4H-carborundum, -0.8% axial strain in the [0001] direction; PET-OMat-S (machine-learned potential); energy relative to the unstrained cell: 1.137 meV/atom; uniaxial stress, positive in tension: -4.329 GPa
Pb₄SSeTe₂ in Pmm2, -0.8% biaxial strain parallel to (010); PET-OMAD-S (machine-learned potential); energy relative to the unstrained cell: 1.670 meV/atom; mean in-plane stress, positive in tension: -1.128 GPa
cadmium mercury selenide CdHgSe₂ in R3m, -1% biaxial strain parallel to (0001); LDA; energy relative to the unstrained cell: 1.478 meV/atom; mean in-plane stress, positive in tension: -0.841 GPa
AlB₃As₄ in P4̄3m, (001)-plane biaxial strain: -4.5%, cell clamped out of plane; MACE-MPA-0 (machine-learned potential); energy relative to the unstrained cell: 54.16 meV/atom; mean in-plane stress, positive in tension: -14.07 GPa
iron platinum (FePt) in Imm2, shear strain of +1.8% between the [100] and [010] directions; MACE-MPA-0 (machine-learned potential); energy relative to the unstrained cell: 1.782 meV/atom; shear stress: 2.248 GPa
MgZn2O3 in Imm2, +2% biaxial strain in the (001) plane; PBE; energy relative to the unstrained cell: 2.859 meV/atom; mean in-plane stress, positive in tension: 1.836 GPa
TiO2(B) in C2/m, -0.75% uniaxial strain along [010]; PBEsol; energy relative to the unstrained cell: 0.599 meV/atom; uniaxial stress, positive in tension: -1.849 GPa
GaAlPAs in R3m, +1% biaxial strain parallel to (112̄0); GFN1-xTB (tight binding); energy relative to the unstrained cell: 1.760 meV/atom; mean in-plane stress, positive in tension: 1.235 GPa
NbMoN2 in P-3m1, -1.5% biaxial strain in the (0001) plane; PET-MAD-S 1.6 (machine-learned potential); energy relative to the unstrained cell: 8.570 meV/atom; mean in-plane stress, positive in tension: -8.796 GPa
magnesium lanthanum titanium oxide MgLa₂TiO₆ in P2₁/c, uniaxial ε_[100] = +3%, ε⊥ = 0; MACE-MPA-0+D3(BJ) (machine-learned potential); energy relative to the unstrained cell: 9.767 meV/atom; uniaxial stress, positive in tension: 8.390 GPa
indium gallium nitride InGa₃N₄ in P3m1, -0.5% biaxial strain parallel to (0001); PET-OMAD-S (machine-learned potential); energy relative to the unstrained cell: 0.689 meV/atom; mean in-plane stress, positive in tension: -1.763 GPa
In₄Ga₂P₃As₃ in Cm, -1.5% biaxial strain parallel to (001); PBE; energy relative to the unstrained cell: 4.391 meV/atom; mean in-plane stress, positive in tension: -1.826 GPa